We ran ωB97M-V//ωB97X-D3(BJ) on gaseous SiMe3(CH2Ph) (name: (benzyl)trimethylsilane) and found that its cation relaxation energy (E_relaxed − E_neutral geometry) is -0.40 eV. We ran ωB97M-V//ωB97X-D3(BJ) on gaseous ZrF4(OH2) (name: aquatetrafluorozirconium) (remark: DFT may falsely share the charge between the ion's pieces) and found that its energy change of the cation on relaxation from the neutral geometry (cation consists of weakly bound fragments) is -1.81 eV. When gaseous LaF3 (name: lanthanum trifluoride) is calculated with ωB97M-V//ωB97X-D3(BJ), the cation relaxation energy (E_relaxed − E_neutral geometry) is -1.08 eV and the E(anion, optimized) − E(anion, neutral geometry) is -0.06 eV. We ran ωB97M-V//ωB97X-D3(BJ) on gaseous ReF5 (name: rhenium pentafluoride) and found that its cation relaxation energy (E_relaxed − E_neutral geometry) is -0.49 eV and its E(anion, optimized) − E(anion, neutral geometry) is -1.44 eV. We ran ωB97M-V//ωB97X-D3(BJ) on gaseous Sb(vinyl)Cl2 (name: dichloro(vinyl)antimony) and found that its cation relaxation energy (E_relaxed − E_neutral geometry) is -0.44 eV and its E(anion, optimized) − E(anion, neutral geometry) is -1.60 eV. We ran ωB97M-V//ωB97X-D3(BJ) on gaseous RhCp(chd) (name: (1,3-cyclohexadiene)(cyclopentadienyl)rhodium) and found that its cation relaxation energy (E_relaxed − E_neutral geometry) is -0.58 eV. We ran ωB97M-V//ωB97X-D3(BJ) on gaseous MoHF3 (name: trifluorohydridomolybdenum) and found that its cation relaxation energy (E_relaxed − E_neutral geometry) is -0.44 eV and its E(anion, optimized) − E(anion, neutral geometry) is -0.84 eV. When gaseous ZnH(NiPr2) (name: (diisopropylamido)hydridozinc) is calculated with ωB97M-V//ωB97X-D3(BJ), the cation relaxation energy (E_relaxed − E_neutral geometry) is -0.22 eV.